Calculations on Bi2Sb2P3Cl3 (Cm) with PET-OMAD-S (machine-learned potential) yield a cell volume per atom of 28.1 Å^3/atom.